r2SCAN run on beta-Si3N4 in P63/m, interstitial O, charge 0 (remark: such values missed their lab check; the frozen core may make Si's shifts 10 to 20% too large) finished: initial-state shift in Si 2p core-electron binding energy (ΔCEBE) from its perfect-crystal value, for a single atom 1.8 Å from the defect center = 0.41 eV, Si 2p binding-energy shift from the defect-free crystal in the initial-state approximation (average of 2 atoms 2.5 Å from the defect center) = 0.27 eV, initial-state shift in Si 2p core-electron binding energy (ΔCEBE) from its perfect-crystal value, for a single atom 2.9 Å from the defect center = 0.10 eV, Si 2p binding-energy shift from the defect-free crystal in the initial-state approximation (average of 2 atoms 3.2 Å from the defect center) = -0.08 eV
r2SCAN run on Si, Ga_Si–Al_Si, in the q = 0 charge state (remark: such values missed their lab check; one k-point can split like atoms by about 0.3 eV; the frozen core may make Si's shifts 10 to 20% too large) finished: mean Si 2p BE shift vs. defect-free bulk in the initial-state approximation (2 atoms 4.9 Å from the defect centre, higher-valued of 2 groups at this distance) = 0.09 eV
r2SCAN run on alpha-quartz SiO2 in P3221, Ge on Si's site next to interstitial K, charge +1 (remark: such values missed their lab check) finished: initial-state shift in Si 2p core-electron binding energy (ΔCEBE) from its perfect-crystal value, for a single atom 4.4 Å from the defect center = 0.65 eV
r2SCAN run on zinc-blende Si₀.₅Ge₀.₅ in F4̄3m, Hᵢ–P_Ge, atomically ordered alloy, defect with charge q = 0 (remark: such values missed their lab check; one k-point can split like atoms by about 0.3 eV; the frozen core may make Si's shifts 10 to 20% too large) finished: initial-state shift in Si 2p core-electron binding energy (ΔCEBE) from its perfect-crystal value, for a single atom 0.8 Å from the defect center = -0.30 eV, Si 2p binding-energy shift from the defect-free crystal in the initial-state approximation (average of 3 atoms 3.8 Å from the defect center) = 0.37 eV, Si 2p binding-energy shift from the defect-free crystal in the initial-state approximation (average of 3 atoms 4.0 Å from the defect center) = -0.09 eV